According to r²SCAN+rVV10, a hexagonal BN (0001)/Pb₂OClF (001) stack has an ideal work of separation of 0.27 J/m^2, a shortest interatomic distance across the interface of 2.51 Å and an interfacial dipole energy of -0.16 eV.
According to HSE06 + SOC, a Mg₀.₈₁₂₅Hg₀.₁₈₇₅S/ZnSe₀.₈₇₅S₀.₁₂₅ heterostructure, (001) orientation, at the in-plane lattice constant of GaAs has a conduction band lineup (ZnSe0.875S0.125 measured from Mg0.8125Hg0.1875S) of 0.228 eV, a valence band lineup (Mg0.8125Hg0.1875S measured from ZnSe0.875S0.125) of -1.061 eV, a computed bandgap of Mg0.8125Hg0.1875S of 3.195 eV and a computed bandgap of ZnSe0.875S0.125 of 2.362 eV.
According to r²SCAN+rVV10, a Na₂S₅ (110)/MgGeN₂ (010) stack has an ideal work of separation of 0.80 J/m^2, a shortest interatomic distance across the interface of 1.72 Å and an interfacial dipole energy of -1.00 eV.
According to hybrid DFT (HSE06), I-42d CuInSe2(103) on I-42d CuAlSe2(103), fit 2 (remark: not checked against measurements) has a valence band lineup (CuInSe₂ measured from CuAlSe₂) of 0.21 eV and a conduction band lineup (CuInSe₂ measured from CuAlSe₂) of -1.36 eV.
At the r²SCAN+rVV10 with HSE06 band edges level, the AlGaAs₂ (001) [zincblende (100)]/BeTe (100) heterointerface, fit 2 (remark: not checked against measurements) shows a valence band lineup (AlGaAs₂ measured from BeTe) of -0.30 eV and a conduction band lineup (AlGaAs₂ measured from BeTe) of -0.93 eV.
At the a dielectric-dependent hybrid + SOC level, a LaSc₀.₅Ga₀.₅O₃/AgTaO₃ heterostructure, (001) orientation, at the in-plane lattice constant of AgTaO₃ (remark: this method failed a lab check: barrier for electrons) shows a conduction band lineup (AgTaO3 measured from LaSc0.5Ga0.5O3) of -2.759 eV.
According to r²SCAN+rVV10, R-3c Ti2O3(0001) on P-3m1 HfTe2(0001) has an ideal work of separation of 0.75 J/m^2, a shortest interatomic distance across the interface of 2.68 Å and a Φ(Ti₂O₃) − Φ(HfTe₂) of -0.12 eV.
According to DFT (r2SCAN), the ZrOs/GaSb (110) interface has a γ_int of 0.29 J/m^2.
At the r²SCAN+rVV10 with HSE06 band edges level, the SiO₂ (100) [I4̄2d]/La₂SiO₅ (101̄) heterointerface shows a valence band lineup (SiO₂ measured from La₂SiO₅) of -1.94 eV and a conduction band lineup (SiO₂ measured from La₂SiO₅) of -0.36 eV.
According to r²SCAN+rVV10 with HSE06 band edges, the Pd (001)/fluorite-type CaF₂ (110) interface has an Ec − EF at the interface of 4.84 eV.
According to r²SCAN+rVV10 with HSE06 band edges, the Sr₂PdO₃ (001)/RbN₃ (112) heterointerface has a valence band lineup (Sr₂PdO₃ measured from RbN₃) of 1.54 eV and a conduction band lineup (Sr₂PdO₃ measured from RbN₃) of -1.99 eV.
According to DFT (r2SCAN), crystalline Ta₃NbC₄ on a-HfO₂ (remark: a learned potential made the glass) has a vacuum work function of the separated metal slab of 3.570 eV and a work of separation W_sep without relaxation of 2.036 J/m^2.
According to r²SCAN+rVV10 with HSE06 band edges, P4/nmm BiOF(001) on P-4m2 CdZnTe2(100) [zincblende (110)] has a valence band lineup (BiOF measured from CdZnTe₂) of -2.72 eV.
According to r²SCAN with HSE06 band edges, the TaRh₃/GaN (0001̄) interface (remark: this method failed its lab check) has an Ec − EF at the interface of 1.24 eV and an EF − Ev at the interface of 1.91 eV.
At the r²SCAN+rVV10 level, F-43m GaP(110) on P21/m HfSe3(001) shows an ideal work of separation of 0.34 J/m^2, a shortest interatomic distance across the interface of 3.20 Å and an interfacial dipole energy of 0.61 eV.
According to DFT (r2SCAN), TiPdGe on SiGe(001) has a γ_int of 0.87 J/m^2.
At the r²SCAN+rVV10 with HSE06 band edges level, the NdN (100)/CaP (101̄0) heterointerface (remark: 4f levels left out) shows a valence band lineup (NdN measured from CaP) of -0.95 eV and a conduction band lineup (NdN measured from CaP) of -1.48 eV.
According to r²SCAN+rVV10, Fm-3m HfC(100) on Fdd2 Sr3P4(110) (remark: this method failed a lab check: work of separation) has an ideal work of separation of 1.00 J/m^2.
At the hybrid DFT (HSE06) level, Te_Si at the NiSi₂(001)/Si(001) interface (1.69×10¹⁴ per cm²) (remark: a lone dopant may differ; an idealized interface; the same calculation in r2SCAN failed its lab check) shows an n-type Schottky barrier ΦBn of 0.09 eV and a Schottky barrier height to p-type material, φBp of 1.06 eV.
At the DFT (r2SCAN) level, La3Zr on amorphous Al2O3 (remark: a learned potential made the glass; this method failed a lab check: effective work function on HfO₂) shows an effective workfunction Φ_eff of 3.383 eV.
At the r²SCAN+rVV10 level, a Cu₃Ge (100)/LaVO₄ (011) stack shows a shortest interatomic distance across the interface of 2.11 Å and an interfacial dipole energy of 0.81 eV.
At the r²SCAN with HSE06 band edges level, the Hf₅Ge₃/Cd₂SeTe (001) interface (remark: this method failed its lab check) shows an Ec − EF at the interface of -0.05 eV and an EF − Ev at the interface of 1.14 eV.
At the dielectric-dependent PBE0 level, a film of a-Si₀.₇Al₀.₃O₀.₇₄N₀.₇₄ on SiGe₃ (remark: a learned potential made the glass; this method failed its lab check) shows a computed energy gap of the insulator of 5.964 eV.
According to r²SCAN+rVV10, Pcca BiGaO3(001) on Cm InGa3N4(010) [wurtzite (11-20)] has an ideal work of separation of 1.77 J/m^2, a shortest interatomic distance across the interface of 1.91 Å and an interfacial dipole energy of 0.50 eV.